Calculated properties

At the RPBE//rev-vdW-DF2 level, AlClI2(ads) → AlI2(ads) + Cl(ads) on Al-terminated NiAl(100) shows an activation energy from the adsorbed reactant of 0.56 eV and an ETS relative to the gas-phase reactant of -1.49 eV.
According to rev-vdW-DF2, the reaction Hf(CH3O)(MeCp)2(NH3)* → Hf(CH3O)(MeCp)2(NH2)* + H* on Hf/N-terminated HfN(100) (remark: this method missed its lab check) has an activation energy from the adsorbed reactant of 0.46 eV.
According to r2SCAN+rVV10//rev-vdW-DF2, MoOCl3* → MoOCl2* + Cl* on Mo(110) precovered with 10.7 CO/nm² (A = 1.12 nm²) (remark: the same calculation in rev-vdW-DF2 missed its lab check on clean surfaces' barriers; an adsorbed state may be short-lived; it may split as it lands; the saddle has no imaginary mode on a rigid slab; the top lies below the separated reactants or products) has an activation energy from the adsorbed reactant of -0.18 eV.
According to rev-vdW-DF2, breakdown of CCCHCHCO already adsorbed on iridium (100) into CHCHCC* and CO* (remark: this method missed its lab check) has an activation energy from the adsorbed reactant of 0.36 eV.